Calculated properties

Formula & Space group & Theory & Result \\
\hline
SrMo2O4(AsO4)2 & P21/c & r2SCAN meta-GGA & m* of holes at 6° from the normal to (100) 6.8 mₑ; b-axis hole mass m_h,b 10 mₑ; hole eff. mass (6° from c) 19 mₑ \\
SrLaGa3O7 & No. 35 & r2SCAN meta-GGA & hole eff. mass (a direction) 1.2 mₑ; b-axis hole mass m_h,b 4.8 mₑ; m_h* along c 5.9 mₑ \\
Tl2RuCl2F4 & P-1 & r2SCAN meta-GGA & hole effective mass at 12° from [101] 6.9 mₑ; hole mass 6° off the (010) normal 19 mₑ \\
Sr3V(BO3)3 & No. 148 & r2SCAN+U & valence-band hole effective mass within the ab plane 45 mₑ; m_h* along c 41 mₑ \\
CsKMoBr6 & No. 149 & r2SCAN+U+rVV10 & valence-band hole effective mass within the ab plane 13 mₑ \\
Ni2SbO3 & P-1 & r2SCAN+U & hole eff. mass (11° from c) 1.8 mₑ; valence-band hole effective mass at an angle of 22° to a 3.7 mₑ; hole mass 11° off the (010) normal 10 mₑ \\
Rb2KAgO2 & No. 58 & r2SCAN+rVV10 & m_h* along c 10 mₑ; b-axis hole mass m_h,b 13 mₑ; hole eff. mass (a direction) 15 mₑ \\
TcF6 & Pnma & r2SCAN+rVV10 & m_h* along c 5.5 mₑ; hole eff. mass (a direction) 9.6 mₑ; b-axis hole mass m_h,b 34 mₑ \\
K2BaCd2H8 & No. 166 & r2SCAN meta-GGA & valence-band hole effective mass within the ab plane 1.6 mₑ; m_h* along c 3.2 mₑ \\
KNaBe2F6 & No. 15 & r2SCAN meta-GGA & valence-band hole effective mass at an angle of 12° to a 12 mₑ; hole effective mass at 12° from the normal to the ab plane 29 mₑ; b-axis hole mass m_h,b 35 mₑ \\
C12H22N2O2S2 & No. 2 & r2SCAN+rVV10 & hole effective mass at 13° from [101] 3.9 mₑ; hole effective mass at 19° from [1−10] 14 mₑ; hole effective mass at 29° from [11−1] 25 mₑ \\
NaAuNpSe3 & No. 63 & r2SCAN+rVV10 & hole eff. mass (a direction) 0.39 mₑ; m_h* along c 1.6 mₑ; b-axis hole mass m_h,b 38 mₑ \\
Ba4CaMo3O12 & No. 71 & r2SCAN+U & b-axis hole mass m_h,b 1.9 mₑ; m_h* along c 4.7 mₑ; hole eff. mass (a direction) 24 mₑ \\
BeInCl3 & No. 12 & r2SCAN+rVV10 & m* of holes at 4° from the normal to (100) 0.82 mₑ; b-axis hole mass m_h,b 1.1 mₑ; hole eff. mass (4° from c) 9.7 mₑ \\
Sr4HfN4 & No. 2 & r2SCAN meta-GGA & hole effective mass at 19° from [110] 1.5 mₑ; hole effective mass at 12° from [1−10] 1.8 mₑ; hole eff. mass (2° from c) 3.2 mₑ \\
K3SnSe3 & P21/c & r2SCAN+rVV10 & m* of holes at 9° from the normal to (100) 0.60 mₑ; b-axis hole mass m_h,b 1.2 mₑ; hole eff. mass (9° from c) 4.5 mₑ \\
Li4TbY3S8 & R-3m & r2SCAN meta-GGA & valence-band hole effective mass within the ab plane 2.3 mₑ; m_h* along c 0.45 mₑ \\
Ba3CoSb2O9 & P-3m1 & r2SCAN+U & valence-band hole effective mass within the ab plane 5.3 mₑ \\
Na3Sc2InO6 & No. 12 & r2SCAN meta-GGA & m* of holes at 7° from the normal to (100) 2.7 mₑ; b-axis hole mass m_h,b 3.2 mₑ; hole eff. mass (7° from c) 8.4 mₑ \\
KAlPo2 & I4/mcm & r2SCAN+rVV10 & valence-band hole effective mass within the ab plane 0.49 mₑ; m_h* along c 0.96 mₑ \\
C10H6O4 & P21/c & r2SCAN+rVV10 & valence-band hole effective mass at an angle of 2° to a 0.84 mₑ; hole effective mass at 2° from the normal to the ab plane 22 mₑ \\
CaHg(CO3)2 & No. 148 & r2SCAN meta-GGA & valence-band hole effective mass within the ab plane 1.8 mₑ; m_h* along c 4.5 mₑ \\
LiMgVF6 & No. 102 & r2SCAN+U & valence-band hole effective mass within the ab plane 12 mₑ \\
Mg3Ni3PtO8 & No. 166 & r2SCAN+U & valence-band hole effective mass within the ab plane 1.9 mₑ \\
RbScIn2Br6 & No. 148 & r2SCAN+rVV10 & valence-band hole effective mass within the ab plane 2.2 mₑ; m_h* along c 11 mₑ \\
Ca2Ru7O18 & P-1 & r2SCAN meta-GGA & hole effective mass at 44° from the normal to the ab plane 2.0 mₑ; hole effective mass at 48° from the normal to the ab plane 14 mₑ; m* of holes at 27° from the normal to (100) 28 mₑ \\
MnUI6 & No. 162 & r2SCAN+U+rVV10 & valence-band hole effective mass within the ab plane 7.4 mₑ; m_h* along c 4.3 mₑ \\
scheelite-type hafnium germanate & - & r2SCAN meta-GGA & valence-band hole effective mass within the ab plane 2.3 mₑ; m_h* along c 29 mₑ \\
Sr3Sc2TeO9 & No. 164 & r2SCAN meta-GGA & valence-band hole effective mass within the ab plane 1.2 mₑ; m_h* along c 5.6 mₑ \\
hillite Ca2Zn(PO4)2·2H2O & - & r2SCAN meta-GGA & valence-band hole effective mass at an angle of 17° to a 1.6 mₑ; hole effective mass at 9° from the b axis 2.8 mₑ; hole effective mass at 13° from the normal to the ab plane 5.5 mₑ \\
parawollastonite (calcium metasilicate) & No. 14 & r2SCAN meta-GGA & b-axis hole mass m_h,b 9.5 mₑ; m_h* (⊥ ab plane) 18 mₑ \\
Mn6O5F7 & No. 1 & r2SCAN+U & m* of holes at 21° from the normal to (100) 1.7 mₑ; hole effective mass at 16° from [110] 3.8 mₑ \\